{"formula": "fluorinated (-111) facet of m-HfO₂ (θ_F = 18.3 nm⁻²)", "case": "surface Hf atom (bonded to 4 F and 4 O; 2.2 Å below the adsorbate-free surface's top heavy atom) beside intact adsorbed SiHMe3, adsorption density 0.76 nm⁻²", "xc": "HSE06 ΔSCF on r2SCAN+rVV10 geometries", "remark": "its lab check passed, but had no case like this; the surface is metastable, as it has a lower form; a bond of the surface opens; less sure for a transition metal in a compound", "hafnium 4f7/2 core-electron binding energy shift (ΔCEBE) from the same level in the substrate [eV]": 1.02}